With DFT (LDA), we obtain for orthorhombic sodium cadmium bromide Na2CdBr4 in Cmmm (ε_[001] = -1.5%, uniaxial) an electron effective mass m* of 0.32 m_0.

With MS1, we obtain for trigonal rubidium silver chromium iodide Rb2AgCrI6 in P-3m1 an electron effective mass m* of 1.16 m_0.

Calculations on tetragonal CsMg4SbBi2 in P4/mmm with DFT-r2SCAN (remark: doubtful) yield an electron effective mass m* of 0.29 m_0.

With DFT (LDA), we obtain for Ge3Cl4Br2 in P-3m1 an electron effective mass m* of 0.50 m_0.

With GLLB-SC, we obtain for orthorhombic BaPb2Te2Se in Immm an electron effective mass m* of 0.23 m_0.

With DFT-r2SCAN, we obtain for tetragonal SrCu2GeSe4 in I-42m (remark: doubtful) an electron effective mass m* of 0.45 m_0.

With SOGGA11, we obtain for trigonal yttrium titanium tantalate (YTiTaO6) in P-31c (remark: doubtful) an electron effective mass m* of 2.50 m_0.

With DFT-HSE06, we obtain for monoclinic lithium chromium bromide Li2CrBr4 in C2/m an electron effective mass m* of 1.70 m_0.

With optPBE-vdW, we obtain for tetragonal Rb2TeCl4Br2 in I4/mmm an electron effective mass m* of 0.58 m_0.

With vdW-DF3-opt2, we obtain for tetragonal SnSi5N8 in I-4 an electron effective mass m* of 0.39 m_0.

With DFT-PBEsol, we obtain for rhombohedral barium lanthanum tantalum oxide Ba2LaTaO6 in R-3 (remark: doubtful: the cell's symmetry or starting geometry may have kept it from a lower structure) an electron effective mass m* of 0.84 m_0.

Calculations on coesite (silica) in C2/c (+1% (100) biaxial strain) with DFT-PBEsol yield an electron effective mass m* of 0.47 m_0. When SiO2 (amorphous) is measured, the electron mass is 0.5 m_e (film, tunnelling effective mass, thermally grown thin oxide, Fowler-Nordheim tunnelling).